Relaxed structures from a DFT study of atomic C adsorbed on Si-terminated NbSi2(10-12) precovered with 13.7 Si per nm²

They can include metastable forms and reference structures, such as a clean host or a free molecule. Learned potentials proposed many of the starting structures, and made any amorphous part.

A slab (CNb27Si81), relaxed in rev-vdW-DF2 with the first 45 atoms held:
109
Lattice="14.3393 0 0 -4.658 10.7008 0 0 0 22.5" pbc="T T F"
Si 10.837 1.617 6
Si 6.56 2.243 6.037
Si -0.275 5.184 6
Si 9.787 5.81 6.037
Si 2.952 8.751 6
Si -1.325 9.377 6.037
Si 13.782 0.504 6.487
Si 2.67 4.071 6.487
Si 5.897 7.638 6.487
Nb 8.364 0.541 6.881
Si 4.105 1.081 6.863
Nb 11.592 4.108 6.881
Si 7.332 4.648 6.863
Nb 0.479 7.674 6.881
Si 10.559 8.215 6.863
Nb 0.284 2.986 7.313
Nb 3.511 6.553 7.313
Nb 6.738 10.12 7.313
Nb 1.702 0.082 7.744
Nb 4.929 3.648 7.744
Nb 8.156 7.215 7.744
Si 9.119 3.031 7.763
Si -1.993 6.598 7.763
Si 1.234 10.165 7.763
Si 12.238 1.901 8.138
Si 1.126 5.468 8.138
Si 4.353 9.035 8.138
Si 6.803 2.023 8.588
Si 2.526 2.649 8.626
Si 10.03 5.59 8.588
Si 5.753 6.216 8.626
Si -1.082 9.157 8.588
Si 8.981 9.783 8.626
Si 9.748 0.911 9.076
Si -1.364 4.478 9.076
Si 1.863 8.045 9.076
Nb 4.331 0.947 9.47
Si 0.071 1.487 9.451
Nb 7.558 4.514 9.47
Si 3.298 5.054 9.451
Nb 10.785 8.081 9.47
Si 6.525 8.621 9.451
Nb 10.589 3.393 9.901
Nb -0.523 6.96 9.901
Nb 2.704 10.526 9.901
Nb 11.998 0.476 10.28
Si 5.074 3.458 10.335
Si 8.286 6.985 10.325
Si -2.806 10.55 10.303
Nb 0.882 4.064 10.356
Nb 4.115 7.633 10.413
Si 8.239 2.276 10.665
Si 11.454 5.832 10.697
Si 0.321 9.4 10.728
Si 12.847 3.041 11.128
Si 9.24 9.559 11.114
Si 4.967 10.152 11.135
Si 2.785 2.445 11.174
Si 5.981 5.974 11.165
Si 1.714 6.663 11.256
Si 5.719 1.364 11.636
Si 9.025 4.832 11.575
Si -2.096 8.4 11.648
Nb 0.283 1.302 12.098
Si 10.411 1.879 12.13
Si -0.766 5.453 12.106
Si 2.517 9.052 12.067
Nb 3.487 4.972 12.195
Nb 6.809 8.471 12.171
Nb 3.325 0.219 12.409
Nb 6.562 3.763 12.442
Nb 9.821 7.353 12.4
Si 12.218 0.186 12.823
Nb 7.963 0.879 12.848
Si 1.191 3.665 12.904
Nb 11.166 4.396 12.907
Si 4.44 7.632 13.113
Nb 0.059 8.006 13.067
Si 7.57 6.066 13.159
Si -3.558 9.691 13.223
Si 4.252 2.675 13.275
Si 12.71 2.444 13.521
Si 1.014 10.434 13.497
Si 8.814 3.266 13.672
Si -2.32 6.721 13.669
Si 5.377 10.26 13.672
Si 1.359 5.859 13.773
Si 5.412 5.034 14.307
Si 8.568 8.725 14.279
Si 1.477 1.838 14.544
Si -1.563 9.797 14.711
Si 13.967 0.296 14.767
Si 9.29 6.398 14.822
Si 6.561 7.443 14.802
C 3.709 7.881 14.915
Si 3.441 5.971 15.037
Si 3.762 1.34 15.219
Si 2.112 8.865 15.154
Si 8.815 1.312 15.288
Si 0.375 3.861 15.318
Si 6.587 0.536 15.504
Si 12.275 3.681 15.473
Si 9.869 4.187 15.61
Si -1.673 7.7 15.687
Si 0.595 7.287 15.79
Si 5.861 10.551 15.987
Si 12.421 1.33 16.254
Si 4.977 8.23 16.405
Si 1.706 5.349 16.567

A slab (Nb27Si81), relaxed in rev-vdW-DF2 with the first 45 atoms held:
108
Lattice="14.3393 0 0 -4.658 10.7008 0 0 0 22.5" pbc="T T F"
Si 10.837 1.617 6
Si 6.56 2.243 6.037
Si -0.275 5.184 6
Si 9.787 5.81 6.037
Si 2.952 8.751 6
Si -1.325 9.377 6.037
Si 13.782 0.504 6.487
Si 2.67 4.071 6.487
Si 5.897 7.638 6.487
Nb 8.364 0.541 6.881
Si 4.105 1.081 6.863
Nb 11.592 4.108 6.881
Si 7.332 4.648 6.863
Nb 0.479 7.674 6.881
Si 10.559 8.215 6.863
Nb 0.284 2.986 7.313
Nb 3.511 6.553 7.313
Nb 6.738 10.12 7.313
Nb 1.702 0.082 7.744
Nb 4.929 3.648 7.744
Nb 8.156 7.215 7.744
Si 9.119 3.031 7.763
Si -1.993 6.598 7.763
Si 1.234 10.165 7.763
Si 12.238 1.901 8.138
Si 1.126 5.468 8.138
Si 4.353 9.035 8.138
Si 6.803 2.023 8.588
Si 2.526 2.649 8.626
Si 10.03 5.59 8.588
Si 5.753 6.216 8.626
Si -1.082 9.157 8.588
Si 8.981 9.783 8.626
Si 9.748 0.911 9.076
Si -1.364 4.478 9.076
Si 1.863 8.045 9.076
Nb 4.331 0.947 9.47
Si 0.071 1.487 9.451
Nb 7.558 4.514 9.47
Si 3.298 5.054 9.451
Nb 10.785 8.081 9.47
Si 6.525 8.621 9.451
Nb 10.589 3.393 9.901
Nb -0.523 6.96 9.901
Nb 2.704 10.526 9.901
Nb 11.998 0.482 10.325
Si 5.083 3.427 10.309
Nb 0.889 4.067 10.345
Si 8.328 7.011 10.327
Nb 4.113 7.635 10.322
Si -2.806 10.551 10.319
Si 8.213 2.277 10.701
Si 11.464 5.84 10.704
Si 0.313 9.426 10.701
Si 5.942 5.976 11.138
Si 2.79 2.441 11.172
Si 12.856 3.057 11.155
Si 1.727 6.637 11.162
Si 9.243 9.549 11.169
Si 4.932 10.17 11.186
Si 9.009 4.884 11.604
Si 5.751 1.34 11.671
Si -2.137 8.412 11.657
Nb 0.312 1.324 12.122
Si 10.41 1.904 12.109
Nb 3.541 4.957 12.067
Si -0.747 5.5 12.116
Si 2.488 9.039 12.104
Nb 6.748 8.488 12.157
Nb 3.334 0.239 12.423
Nb 6.584 3.795 12.408
Nb 9.773 7.344 12.509
Si 12.22 0.189 12.904
Si 1.227 3.775 12.879
Nb 11.207 4.432 12.929
Si 4.217 7.477 12.92
Nb 0.083 8.034 12.921
Nb 7.995 0.864 12.964
Si 7.476 6.152 13.076
Si 4.282 2.687 13.255
Si -3.56 9.683 13.356
Si 8.855 3.313 13.545
Si 12.777 2.497 13.567
Si 1.001 10.434 13.563
Si 1.711 6.024 13.673
Si -2.218 6.792 13.748
Si 5.335 10.123 13.818
Si 8.488 8.694 14.38
Si 1.583 1.94 14.45
Si 4.362 5.617 14.528
Si 6.017 7.654 14.612
Si -1.537 9.761 14.744
Si 13.984 0.358 14.778
Si 6.789 4.8 14.951
Si 8.871 6.269 15.116
Si 3.8 1.341 15.211
Si 1.458 7.867 15.203
Si 3.255 9.525 15.24
Si 0.791 4.185 15.28
Si -1.725 4.026 15.38
Si 6.69 0.795 15.537
Si 8.802 1.925 15.502
Si 10.073 4.188 15.511
Si -0.985 7.667 15.632
Si 10.782 0.635 15.786
Si 2.458 5.819 16.132
Si 12.819 1.743 16.381
Si 5.308 9.149 16.379
